With ωB97M-V//PBE0-D3(BJ), we obtain for gaseous RuF4 a ground-state spin multiplicity of 5.